Simulation summary

Q: What does r²SCAN+rVV10 give for a C atom (bonded to 3 H and C) of gaseous 1-ethylcyclopentadiene (EtCpH) (isolated, in vacuum)?
A: The bond length C-H is 1.09 Å and the bond length C-C is 1.52 Å.

Task: estimate the r2SCAN result for the (111) ISF in zinc telluride in #216 (2% in-plane biaxial compression, periodic images 50 Å apart) (remark: not checked against measurements; a shift away from the gap comes only from the repetition).
Answer: calculated band gap narrowing 0.002 eV, valence band edge relative to the perfect crystal's 0.008 eV and conduction band edge relative to the perfect crystal's 0.006 eV

Task: estimate the transition-state theory on PBE0-D3(BJ) result for the gas-phase reaction HfCp(NMe2)3 + NH3 → Hf(NH2)(NMe2)3 + CpH (remark: not checked against measurements; the barrier from the reactants' complex may be much higher).
Answer: log10 of the rate per molecule in s⁻¹ under 100 Pa of the co-reactant (200 °C) -9.8, log10 of the rate per molecule in s⁻¹ under 100 Pa of the co-reactant (300 °C) -7.7 and log10 of the rate per molecule in s⁻¹ under 100 Pa of the co-reactant (400 °C) -6.2

Task: estimate the PBE0-D3(BJ) result for the gas-phase reaction MoCl4(thf)2 + NH3 → MoCl3(NH2)(thf)2 + HCl (thf: tetrahydrofuran) (remark: not checked against measurements).
Answer: reaction enthalpy at 298 K 32.3 kJ/mol and reaction entropy at 298 K and 1 bar 14 J/(mol K)

Task: estimate the r2SCAN result for low-density amorphous SiO<sub>2</sub> with a single Al interstitial (+1 charge state, average over supercells) (remark: the glass is a bond-switching model).
Answer: Bader charge of Al (at the start of migration) 2.60 e, net spin moment (at the start of migration) 0 μB, distance from Al to its nearest atom (at the start of migration) 1.69 Å and strain energy of the glass (at the start of migration) 9.75 eV

Q: What does one-shot HSE06 on r²SCAN+rVV10 orbitals and geometries give for an isolated MgO(110) slab of 7 cation planes built from the B1 (Fm-3m) phase (uncovered surfaces) (remark: not checked against measurements)?
A: The surface energy (mean of both faces) is 2.4 J/m² and the energy relative to the bulk rock salt (Fm-3m) phase is 533.8 meV per cation.

Q: What does optB88-vdW//rev-vdW-DF2 give for the reaction WH(Cp)* → W(Cp)* + H* on W(110) (remark: the same calculation in rev-vdW-DF2 missed its lab check)?
A: The activation barrier from the adsorbed reactant is 0.51 eV.

Q: What does PBE0-D3(BJ)//ωB97X-D3(BJ) give for the gas-phase dissociative ionization e⁻ + HfCl4(PMe3) → HfCl3(PMe3)⁺ + Cl + 2 e⁻ (remark: not checked against measurements)?
A: The thermochemical threshold energy at 0 K is 10.50 eV.

Task: estimate the HSE06-D3(BJ)//r²SCAN+rVV10 result for the reaction N-H* + MoCl5 → N-MoCl4* + HCl at a full inhibitor layer of acetylacetone (enol) (bound by Hacac + NH2* → C5H7O2* + NH3; 3.4 per nm²) on non-crystalline Si<sub>3</sub>N<sub>4</sub> with 4.3 surface NH<sub>2</sub> and 4.3 surface NH per square nanometer (in-plane cell area 1.16 nm²) (remark: not checked against measurements; from a constrained structure, not a true saddle; its edge-sharing tetrahedra may be unusually reactive; one patch of a glass that a learned potential made; the slab has a lower form).
Answer: transition-state energy (relative to the separated reactants) 4.93 eV, activation barrier (from the adsorbed state) 6.38 eV and shift of the transition-state energy by the inhibitor (inhibited less uninhibited surface, each at its best site) 6.19 eV

Q: What does r²SCAN+rVV10 with HSE06 band edges give for C on Sb's site in zinc-blende GaSb in F-43m (in the growth that favours it most, with chemical potentials relative to the elements of 0 eV for C and -0.42 eV for Sb) (remark: an unsure finite-size correction; the defect may not keep this charge in a larger cell; not checked against measurements)?
A: The formation energy with Fermi level at valence band top (charge -2) is 3.84 eV.

Task: estimate the HSE06 on r²SCAN geometries result for an In atom (bonded to 4 O and 1 H; to 5 O without the defect; 1.89 Å from the defect) at an O vacancy holding two H (charge +2; as one H on metal and a hydroxyl; the missing O was bonded to 2 In, 1 Ga and 1 Zn; nearest metals In at 2.0 Å, Zn at 2.1 Å, Ga at 2.3 Å, In at 2.8 Å and Zn at 3.2 Å) in amorphous InGaZnO<sub>4</sub> (remark: such values missed their lab check, which had only other elements; a learned potential made the glass).
Answer: quadrupole coupling C_Q of ¹¹⁵In -123 MHz

Task: estimate the r²SCAN+rVV10 result for a free-standing (-111) film of 2 cation layers cut from monoclinic (P21/c) HfO2 (in-plane lattice relaxed, with areas as cut, bare) (remark: not checked against measurements).
Answer: surface energy (mean of both faces) 1.4 J/m², energy relative to the bulk monoclinic (P21/c) phase 933.8 meV per cation and magnitude of the difference between its faces' vacuum levels 0.00 eV

Task: estimate the PBE0-D3(BJ)//ωB97X-D3(BJ) result for the gas-phase electron-impact dissociative ionization e + RuI<sub>2</sub> → RuI⁺ + I + 2e (remark: not checked against measurements; includes a large, rough spin-orbit shift).
Answer: thermochemical threshold energy at 0 K 10.58 eV

Task: estimate the LAK + Boltzmann transport with a constant relaxation time result for SrIn<sub>4</sub> in #139 (DFT-r2SCAN optimised crystal structure) (remark: the same calculation in r2SCAN missed its lab check on Hall coefficients for a constant mean free path; so anisotropic that a polycrystal's value can lie far from the mean).
Answer: ordinary weak-field Hall coefficient at 295 K (negative if electron-like) (field along a) 2.79 ×10⁻¹⁰ m³/C, ordinary weak-field Hall coefficient at 295 K (negative if electron-like) (field along c) 8.15 ×10⁻¹⁰ m³/C and ordinary weak-field Hall coefficient at 295 K (negative if electron-like) (averaged over directions) 4.58 ×10⁻¹⁰ m³/C

Task: estimate the optB88-vdW//rev-vdW-DF2 result for an adlayer of CH3O on Mo(111) (1.2 nm² cell) (remark: the surface itself rearranges; a forced packing, past saturation).
Answer: mean formation energy per adsorbate (14.1 per nm², against CH4(g), H2O(g) and H2(g)) 0.69 eV

Q: What does r²SCAN+rVV10 give for wurtzite Al<sub>0.75</sub>Sc<sub>0.25</sub>N in which Be replaces 2.08% of the cations and O replaces 2.08% of the anions (stress-free, Al<sub>35</sub>Sc<sub>12</sub>BeN<sub>47</sub>O SQS supercell, one configuration)?
A: The volume per cation site is 22.38 Å³, the c/a ratio is 1.547 and the mean internal parameter u is 0.3906.

Q: What does rev-vdW-DF2 give for the bond scission of adsorbed CH<sub>3</sub>N(C)CH<sub>2</sub>CH(CH<sub>3</sub>)O that gives CH<sub>3</sub>N(C)CH<sub>2</sub>CH(CH<sub>2</sub>)O* and H* on nickel (111)?
A: The C-H distance in the transition state (breaking bond) is 1.60 Å, the magnitude of the transition state's imaginary frequency (rigid slab) is 758 cm-1, the net Bader charge on the adsorbate in the transition state is -0.89 e and the zero-point correction to the forward barrier is -0.18 eV.

Q: What does HSE06 (partly with r²SCAN force constants) + T-matrix and Boltzmann transport give for P on Al's site in zinc-blende AlAs in F-43m (neutral, 1e20 defects/cm³, 300 K, relaxation-time approximation) (remark: the same calculation in r2SCAN missed its lab check; from a small supercell, whose images affect the defect strongly; the force constants are rough)?
A: The phonon frequency (below which 50% of the heat is carried) is 2.9 THz and the phonon mean free path (below which 50% of the heat is carried) is 70 nm.

Q: What does rev-vdW-DF2 with HSE06 band edges give for interstitial P in CuAu-ordered GaAlAs2 in P-4m2 (an ordered alloy, with the pure elements as reservoirs) (remark: a lower state may be missing; not checked against measurements)?
A: The formation energy with Fermi level in mid gap is 2.76 eV and the most stable charge with Fermi level in mid gap is -1 e.

Task: estimate the r²SCAN+rVV10 result for polar o-ZrO<sub>2</sub> with 6.25% of the cations replaced by Sm and 1.56% of the O sites left vacant as compensation (0 GPa, one Zr<sub>30</sub>Sm<sub>2</sub>O<sub>63</sub> quasirandom supercell, spatially uniform +P to −P switching, cross-plane oxygen motion through Pbcm) (remark: not checked against measurements).
Answer: switching barrier 127.2 meV per formula unit, energy of the reversed state relative to the start, with the dopants left in place 3.6 meV per formula unit and spontaneous polarization (half the charge switched along c) 66.1 μC/cm²

Q: What does r²SCAN + Boltzmann transport give for step-free, uncovered NiSi(010) surface (MnP prototype) (cell cross-section parallel to the surface: 114 Å²) (remark: this method missed its lab check on pure metals)?
A: The diffuseness 1 - p of electron scattering (share of drift momentum lost, 0 if specular) is 0.393, the added resistivity times thickness per surface of a thick film (averaged over current directions) is 8.53 μΩ cm nm, the added resistivity times thickness per surface of a thick film (current along [100]) is 5.07 μΩ cm nm, the added resistivity times thickness per surface of a thick film (current along [001]) is 11.98 μΩ cm nm, the diffuseness 1 - p of electron scattering (share of drift momentum lost, 0 if specular) (before relaxation) is 0.332 and the added resistivity times thickness per surface of a thick film (if it were fully diffuse) is 21.69 μΩ cm nm.

Task: estimate the r²SCAN+rVV10 result for the reaction Si-N + H2O → Si-OH + H-N of one molecule with one Si-N bond in hydrogenated amorphous silicon nitride (a-SiN:H, 20 at.% H, Si<sub>44</sub>N<sub>62</sub>H<sub>26</sub> supercell) (at one 1.79 Å bond picked for a low transition state and for a low product, with the attacked Si bonded to 1 H and 3 N, and the leaving N to 1 H and 2 Si at angles of 109° and 136° to the bond) (remark: this method missed its lab check on reaction energies; the glass is a bond-switching model; includes a lasting rearrangement of the glass).
Answer: reaction energy (from the free gas and the empty glass, negative if favourable) -1.56 eV

Task: estimate the PBE0-D3(BJ)//ωB97X-D3(BJ) result for the gas-phase dissociative ionization e⁻ + AlH(NEtMe) → AlH + NEtMe⁺ (rearranged) + 2 e⁻ (remark: not checked against measurements).
Answer: thermochemical threshold energy at 0 K 7.77 eV

Task: estimate the harmonic transition-state theory on optB88-vdW//rev-vdW-DF2 result for the reaction CH3NH* → CH3* + NH* on Al-terminated Al3Ti(110) (remark: the same calculation in rev-vdW-DF2 missed its lab check on barriers).
Answer: log10 of the forward rate constant in s⁻¹ (200 °C) -3.5, log10 of the forward rate constant in s⁻¹ (300 °C) -0.4, log10 of the forward rate constant in s⁻¹ (400 °C) 1.7 and log10 of the backward rate constant in s⁻¹ (300 °C, per site at unit coverages) -7.0